- CdPb3Te4 (P4/mmm, #123): mBEEF formation energy from the elements -0.4 eV atom⁻¹
- RuMnTaTi (Cmm2, #35): r2SCAN+rVV10 DOS within ~0.4 eV of EF 0.246 states/eV per atom
- HgAu2SiTe4 (I-42m, #121): r2SCAN meta-GGA lattice constant a 6.354 Å, c 12.27 Å, mass density 7.597 g/cm³, average nearest-neighbor distance 2.644 Å
- MoO2I2 (C2/c, #15): r2SCAN+rVV10 V/N 25 Å^3/atom